Calculated properties

Within rev-vdW-DF2, an ordered monolayer of the carboxylic acid C9H18O2 (R-COOH → RCOO* + ½ H2, R = octyl) on bare (100)-oriented TiN surface (4.48 molecules/nm², 2 per cell) (remark: this kind of calculation missed its lab check; such tilts were far too large) is found to have a tail tilt ⟨θ⟩ from the surface normal of 37 deg.
Within r2SCAN+rVV10, fluorinated wurtzite ZnO(0001) (5.6 bridging F/nm²) after substitution of 2.8 O/nm² by 2 F each (1.08 nm² supercell) (remark: a rebuilt layer, which a real surface needn't reach; the polar slab has an unscreened field) is found to have a Bader charge averaged over added fluorine atoms that each bind 4 Zn and sit over 0.6 Å below one or more of those of -0.80 e and an average distance between added F and its bonded Zn neighbors (4 in all, at least one more than 0.6 Å above it) of 2.192 Å.
Within PBEsol (partly with r2SCAN force constants) + T-matrix, O<sub>i</sub> in wurtzite aluminum nitride (space group #186) (defect charge +1, spin magnetic moment 1 μ<sub>B</sub>) (remark: not checked against measurements; the defect's scattering is probably a little low; a weak resonance can come from the cell's size; leaves out scattering by the defect's spin or reorientation) is found to have a frequency of resonant phonon scattering of 4.8 THz.
The (P<sub>Si</sub>–O<sub>i</sub>) defect complex in β-silicon nitride (lowest-energy configuration for each charge state) was studied in hybrid DFT (HSE06) (remark: the pair may not be bound; the supercell may bias an open shell's anisotropy; it may have changed its form; a charge isn't stable at this strain; not checked against measurements), where its Fermi level above E<sub>V</sub> at which the stable charge state changes between +1 and 0, with -2% biaxial strain in the (001) plane equals 1.622 eV.
CH<sub>3</sub>NCH<sub>2</sub>* + O* -> CH<sub>3</sub>NCH* + OH* on W (110) was studied in rev-vdW-DF2 (remark: not checked against measurements), where its reaction energy for separately adsorbed reactants and products equals 0.58 eV.
the gas-phase dissociative ionization e⁻ + Pt(MeCp) → Pt + MeCp⁺ + 2 e⁻ was studied in ωB97M-V//ωB97X-D3(BJ) (remark: not checked against measurements; a ground state's spin is unsure), where its thermochemical threshold E<sub>th</sub>(0 K) equals 10.34 eV.
Within PBEsol on r2SCAN geometries, Li diffusing by the vacancy mechanism in rhodium metal (space group #225) (occupying the Rh lattice site, associated with a missing Rh atom) (remark: not checked against measurements) is found to have an E<sub>m</sub> (3D) of 1.78 eV, a maximum saddle-point energy of the dopant-moving jumps, with the lowest dopant–vacancy pair as zero of 0.54 eV and a solute–vacancy binding enthalpy at 0 K (positive when the pair is bound) of 0.01 eV.
tmeda adsorbed on Si-terminated NiSi2(111) (tmeda: tetramethylethylenediamine) was studied in rev-vdW-DF2 (remark: this method missed its lab check on binding energies), where its harmonic Gibbs free energy of adsorption at 10 Pa and 200 °C equals 0.02 eV, its harmonic Gibbs free energy of adsorption at 10 Pa and 300 °C equals 0.32 eV and its harmonic Gibbs free energy of adsorption at 10 Pa and 400 °C equals 0.62 eV.
Within r2SCAN ΔSCF, Ge on Si's site next to interstitial Cu in diamond cubic Si (space group Fd-3m) (charge +1, atom: Cu with 9 Si at 2.41 to 2.76 Å and 1 Ge at 2.78 Å, part of the defect) (remark: such values missed their lab check, which had only other elements; one k-point can split like atoms by about 0.3 eV) is found to have a Cu 2p binding energy minus that of interstitial copper in charge state +1 of -0.04 eV, a Cu 2p initial-state CLS vs. Cu_i (q = +1) of -0.06 eV and a final-state screening term in ΔE<sub>B</sub>(Cu 2p) relative to Cu_i(q = +1) of 0.02 eV.
Within HSE06 on r2SCAN geometries, an O atom (bonded to 1 In and 2 Zn; 2.81 Å from the defect) at an O vacancy holding two H (charge +2; as one H on metal and a hydroxyl; the missing O was bonded to 3 In; nearest metals In at 2.0 Å, In at 2.3 Å, In at 2.6 Å, In at 2.9 Å and In at 3.3 Å) in amorphous indium gallium zinc oxide with an atomic ratio of In:Ga:Zn = 5:1:6 (remark: such values missed their lab check; a learned potential made the glass; the sign means little, as η is near 1) is found to have a ¹⁷O quadrupole coupling constant (C_Q) of -3.31 MHz.
Within rev-vdW-DF2, SiH<sub>2</sub>OC(CH<sub>3</sub>)(CHC(CH<sub>3</sub>)(O))* → acac* + SiH<sub>2</sub>* on Co(0001) (acac: acetylacetonate) (remark: not checked against measurements) is found to have a reaction energy for separately adsorbed reactants and products of 0.24 eV.
Within r2SCAN ΔSCF on r2SCAN+rVV10 geometries, an As atom (bonded to 3 N) of gaseous tris(dimethylamino)arsine (As(NMe2)3) (molecule in isolation) (remark: its lab check passed, but lacked some of these elements) is found to have an arsenic 3d5/2 core-electron binding energy shift (ΔCEBE) from As bonded to 3 H in gaseous AsH<sub>3</sub> of -0.84 eV, an initial-state part of BE(As 3d5/2) − BE(3d5/2 of As bonded to 3 H in AsH<sub>3</sub> gas) of 0.27 eV and a screening contribution to the As 3d5/2 binding energy shift with respect to As bound to 3 H atoms in gaseous AsH<sub>3</sub> of -1.11 eV.